We ran PBE on tetragonal Al$_3$PAs$_2$ (100) [I-4m2] (thickness t = 10.0 Å) and found that its specific surface energy is 0.77 J m-2.
We ran r2SCAN on alpha-LiAlO$_2$ (11-20) (thickness t = 4.2 Å) (remark: doubtful: it includes the strain energy of another functional's geometry) and found that its specific surface energy is 2.45 J m-2.
We ran r2SCAN on SC16 GaAs (001) [Pa-3] (thickness t = 3.5 Å) and found that its specific surface energy is 0.33 J m-2. Experiment gives GaAs (F-43m) a surface energy of 0.87 J/m² ((110) face, fracture energy, fracture experiments).
We ran r2SCAN on orthorhombic Ba$_3$P$_4$ (010) [Fdd2] (thickness t = 9.2 Å) and found that its specific surface energy is 0.52 J m-2.
We ran PBE on trigonal CuInO$_2$ (11-20) [P3m1] (thickness t = 6.9 Å) and found that its specific surface energy is 0.63 J m-2.
When B1 RbF (001) (thickness t = 8.6 Å) is calculated with AM05, the specific surface energy is 0.18 J m-2.
We ran LDA on the (110) surface of B2 YIr [Pm-3m] (4.8 Å film) (remark: doubtful: it includes the strain energy of another functional's geometry) and found that its specific surface energy is 1.75 J m-2.
We ran PBE on the (001) surface of rock-salt ScSe [Fm-3m] (5.4 Å film) (remark: doubtful: it includes the strain energy of another functional's geometry) and found that its specific surface energy is 0.18 J m-2.
We ran rSCAN on trigonal LiAg$_2$ (0001) [P-3m1] (thickness t = 20.5 Å) (remark: doubtful: it includes the strain energy of another functional's geometry) and found that its specific surface energy is 0.73 J m-2.
We ran PBEsol on monoclinic Hf$_2$TaC$_3$ (100) [C2/m] (thickness t = 6.8 Å) and found that its specific surface energy is 1.90 J m-2.
We ran LDA on zinc-blende ZnTe (110) (thickness t = 13.1 Å) (remark: doubtful: it includes the strain energy of another functional's geometry) and found that its specific surface energy is 0.41 J m-2. Experiment gives it a surface energy of 0.56 J/m² ((110) face, fracture energy, fracture experiments).
When tetragonal ordered Rb$_{0.5}$Na$_{0.5}$F (110) [P4/mmm] (thickness t = 7.9 Å) is calculated with r2SCAN, the specific surface energy is 0.05 J m-2.
When tetragonal ordered Al$_{0.4}$Ga$_{0.6}$P (100) [I-4m2] (thickness t = 7.8 Å) is calculated with PBEsol (remark: doubtful: it includes the strain energy of another functional's geometry), the specific surface energy is 0.91 J m-2.
We ran LDA on the (10-10) surface of H4NF [P63mc] (3.8 Å film) and found that its specific surface energy is 0.23 J m-2.
We ran MACE-MPA-0 (machine-learned potential) on the (11-20) surface of Ga2NAs [P3m1] (5.4 Å film) and found that its specific surface energy is 0.36 J m-2.
When rhombohedral ordered PbS$_{0.75}$Se$_{0.25}$ (11-20) [R-3m] (thickness t = 6.3 Å) is calculated with PBE (remark: doubtful: it includes the strain energy of another functional's geometry), the specific surface energy is 0.54 J m-2.
When rhombohedral ordered Ta$_{0.5}$Nb$_{0.5}$C (11-20) [R-3m] (thickness t = 9.4 Å) is calculated with SevenNet-l3i5 (machine-learned potential), the specific surface energy is 2.44 J m-2.
We ran r2SCAN on the (10-10) surface of HfN [P63/mmc] (10.9 Å film) (remark: doubtful: it includes the strain energy of another functional's geometry) and found that its specific surface energy is 2.29 J m-2.
We ran revPBE on the (11-20) surface of δ-WN [P-6m2] (8.6 Å film) (remark: doubtful: it includes the strain energy of another functional's geometry) and found that its specific surface energy is 1.64 J m-2.
When orthorhombic SnS (010) [Pnma] (thickness t = 6.0 Å) is calculated with LDA (remark: doubtful: it includes the strain energy of another functional's geometry), the specific surface energy is 0.57 J m-2.
When orthorhombic TiGeSi (010) [Fdd2] (thickness t = 4.3 Å) is calculated with PET-OMat-S (machine-learned potential), the specific surface energy is 1.39 J m-2.
We ran SevenNet-0 (machine-learned potential) on cubic Ni$_2$AuSn (110) [Fm-3m] (thickness t = 8.6 Å) and found that its specific surface energy is 0.86 J m-2.
We ran optB86b-vdW on orthorhombic Zr$_4$CN (010) [Cmmm] (thickness t = 7.7 Å) (remark: doubtful: it includes the strain energy of another functional's geometry) and found that its specific surface energy is 2.19 J m-2.
We ran PET-MAD-S 1.6 (machine-learned potential) on cubic TlI (110) [Fm-3m] (thickness t = 10.1 Å) and found that its specific surface energy is 0.15 J m-2.
When hexagonal YGa$_2$ (11-20) [P6/mmm] (thickness t = 8.5 Å) is calculated with PBEsol (remark: doubtful: it includes the strain energy of another functional's geometry), the specific surface energy is 1.43 J m-2.
We ran SCAN on the (111) surface of antifluorite Li2Te [Fm-3m] (11.2 Å film) (remark: doubtful: it includes the strain energy of another functional's geometry) and found that its specific surface energy is 0.27 J m-2.
When trigonal ordered CdSe$_{0.5}$Te$_{0.5}$ (11-20) [P3m1] (thickness t = 9.1 Å) is calculated with WC (remark: doubtful: it includes the strain energy of another functional's geometry), the specific surface energy is 0.23 J m-2.
We ran MACE-MPA-0 (machine-learned potential) on the (100) surface of Sc3Al2N5 [C2/m] (4.4 Å film) and found that its specific surface energy is 2.55 J m-2.
We ran PET-OMat-S (machine-learned potential) on the (100) surface of ScNbSi2 [Pmn21] (5.5 Å film) and found that its specific surface energy is 1.64 J m-2.
We ran PBE on the (11-20) surface of Si2CGe [P3m1] (5.1 Å film) (remark: doubtful: it includes the strain energy of another functional's geometry) and found that its specific surface energy is 0.49 J m-2.
When orthorhombic NaCdSb (010) [Pnma] (thickness t = 11.8 Å) is calculated with MACE-MPA-0 (machine-learned potential), the specific surface energy is 0.40 J m-2.
When B1 MgSe (001) (thickness t = 13.6 Å) is calculated with PBE (remark: doubtful: it includes the strain energy of another functional's geometry), the specific surface energy is 0.38 J m-2.